According to r²SCAN, ordered Sc0.5Ga0.25Al0.25N in I-4 (under biaxial strain of +0.8% in the (001) plane) has a strain normal to the (001) plane of -1.281 %. At the r²SCAN level, BaRuAs in P4/nmm (+2% biaxial strain in the (001) plane) shows a strain normal to the (001) plane of -1.430 %. According to PBEsol, baddeleyite-type TiO2 in P21/c (+3% biaxial strain in the (001) plane) has a strain normal to the (001) plane of -1.466 %. According to PBEsol, erbium iron silicide (ErFe2Si2) in I4/mmm (under biaxial strain of -2% in the (001) plane) has a strain normal to the (001) plane of 1.668 %. According to HSE06, magnesium silver tin sulfide (MgAg2SnS4) in P-42m (under biaxial strain of -3% in the (001) plane) has a strain normal to the (001) plane of 3.909 %. According to r²SCAN, AgCuZnGeTe4 in I-4 (under biaxial strain of -1.5% in the (001) plane) has a strain normal to the (001) plane of 1.828 %. At the r²SCAN level, CaMgZn2Al in I-4m2 (+1.5% biaxial strain in the (001) plane) shows a strain normal to the (001) plane of -1.471 %. At the r²SCAN level, ordered TlCd0.5Zn0.5F3 in P4/mmm (under biaxial strain of +2.4% in the (001) plane) shows a strain normal to the (001) plane of -1.696 %. According to r²SCAN, Ga2AlNP2 in I-4m2 (under biaxial strain of -1.2% in the (001) plane) has a strain normal to the (001) plane of 1.144 %. According to r²SCAN, CaZr2Ir2 in I4/mmm (+1.5% biaxial strain in the (001) plane) has a strain normal to the (001) plane of -1.607 %. According to r²SCAN, ordered Sn0.25Ge0.75 in P-4m2 (under biaxial strain of +0.5% in the (001) plane) has a strain normal to the (001) plane of -0.419 %. At the r²SCAN level, aluminum selenide (Al2Se5) in I4/m (under biaxial strain of -0.5% in the (001) plane) shows a strain normal to the (001) plane of 0.149 %. At the r²SCAN level, ordered Mg0.25Zn0.75O in P-4m2 (under biaxial strain of +2% in the (001) plane) shows a strain normal to the (001) plane of -3.156 %. At the r²SCAN level, ordered In0.25Ga0.25Al0.5N in I-42m (under biaxial strain of +1.2% in the (001) plane) shows a strain normal to the (001) plane of -1.447 %. At the r²SCAN level, SnSi2 in I-4m2 (+1% biaxial strain in the (001) plane) shows a strain normal to the (001) plane of -0.804 %. According to r²SCAN, ordered Cd0.2Hg0.4Zn0.4Se in I-4m2 (under biaxial strain of -2% in the (001) plane) has a strain normal to the (001) plane of 2.622 %. At the r²SCAN level, n = 3 Ruddlesden–Popper Sr4Ti3O10 (under biaxial strain of -0.5% in the (001) plane) shows a strain normal to the (001) plane of 0.333 %. According to r²SCAN, the Mg-Pt-In compound MgPt2In in I4/mmm (under biaxial strain of +3% in the (001) plane) has a strain normal to the (001) plane of -4.183 %. At the r²SCAN level, the Hf-Pt-Au compound HfPt2Au in I4/mmm (under biaxial strain of +1% in the (001) plane) shows a strain normal to the (001) plane of -1.064 %. At the r²SCAN level, D022 VNi3 in I4/mmm (+0.75% biaxial strain in the (001) plane) shows a strain normal to the (001) plane of -0.801 %. At the r²SCAN level, AlB4N5 in I-4 (under biaxial strain of +1.5% in the (001) plane) shows a strain normal to the (001) plane of -0.930 %. According to r²SCAN, silver aluminum tin sulfide (AgAlSnS4) in I-4 (under biaxial strain of +1.6% in the (001) plane) has a strain normal to the (001) plane of -2.099 %. According to HSE06, rubidium potassium rhenium oxide (RbK2ReO4) in I-4 (under biaxial strain of +0.8% in the (001) plane) has a strain normal to the (001) plane of -1.249 %. According to HSE06, silver mercury gallium sulfide (AgHg2GaS4) in I-42m (under biaxial strain of -1% in the (001) plane) has a strain normal to the (001) plane of 1.438 %. At the r²SCAN level, the Sc-Zr-Cu compound Sc3ZrCu2 in P4/mmm (under biaxial strain of +2.4% in the (001) plane) shows a strain normal to the (001) plane of -2.165 %. According to r²SCAN, ordered In0.6Al0.4P in I-4m2 (under biaxial strain of +1% in the (001) plane) has a strain normal to the (001) plane of -1.073 %. At the r²SCAN level, CaSn2Sb in P4/mmm (-1.5% biaxial strain in the (001) plane) shows a strain normal to the (001) plane of 1.530 %. According to r²SCAN, NbMoN in P4/nmm (+1% biaxial strain in the (001) plane) has a strain normal to the (001) plane of -0.571 %. At the r²SCAN level, the Pt-Rh-Cu-Al compound Pt3RhCu2Al6 in I4mm (under biaxial strain of +2% in the (001) plane) shows a strain normal to the (001) plane of -2.201 %. At the HSE06 level, Pb2SeTe in P4/nmm (+2.4% biaxial strain in the (001) plane) shows a strain normal to the (001) plane of -0.306 %. According to r²SCAN, manganese gallium silicide (MnGaSi) in I4/mmm (under biaxial strain of -1% in the (001) plane) has a strain normal to the (001) plane of 0.665 %. At the r2SCAN+rVV10 level, copper chromium sulfide (Cu2CrS4) in P-42m (under biaxial strain of -1% in the (001) plane) shows a strain normal to the (001) plane of 0.547 %.